Simulation summary

At the GGA-PBE level, rock salt europium monotelluride in Fm-3m, No. 225 shows a formation energy from the elements of -1.70 eV/atom. Experiment gives it a formation enthalpy of -389.9 kJ/mol (rock-salt, 298 K).
At the r²SCAN+rVV10 level, orthorhombic potassium sodium thallium bromide KNa2TlBr4 in Imma, No. 74 shows an average volume per atom of 30.4 Å3/atom.
According to r²SCAN+rVV10, Se6Br2Cl2 in P-1 has an average volume per atom of 27.9 Å3/atom.
According to r²SCAN, trigonal Cs2F6Te in P3m1, No. 156 has an average volume per atom of 20.3 Å3/atom.
At the r²SCAN level, orthorhombic gadolinium ytterbium lutetium oxide GdYbLuO4 in Cmc21, No. 36 shows a magnetic moment per atom of 0.00 μB per atom.
According to GGA-PBE, hexagonal lithium rhenate(VII) (LiReO4) in P6422, No. 181 has a magnetic moment per atom of 0.00 μB per atom.
At the r²SCAN level, triclinic thallium tantalum selenide Tl3TaSe6 in P1, No. 1 shows a formation energy from the elements of -0.52 eV/atom.
According to GGA-PBE, orthorhombic beryllium tetraboride (BeB4) in Fmm2, No. 42 has a ρ of 2.64 g/cm³, an E_compound − E_competing phases of 274 meV atom⁻¹, a cohesive energy of the solid of 5.48 eV/atom and a DOS at the Fermi level of 0.07 per eV per atom. In the lab, BeB4 (tetragonal) shows a density of 2.57 g/cm³ (300 K, pycnometric).
According to HSE, HgSc2Se4 in P-1 has a calculated Eg of 1.39 eV.
At the r²SCAN level, tetragonal copper titanium sulfide Cu4TiS4 in I-42m, No. 121 shows a formation energy from the elements of -0.74 eV/atom.
At the GGA-PBE level, rhombohedral indium(III) molybdate (In2Mo3O12) in R3, No. 146 shows a formation energy from the elements of -1.86 eV/atom.
At the r²SCAN level, monoclinic AsLaOSe2 in P21/m, No. 11 shows an average volume per atom of 23.6 Å3/atom.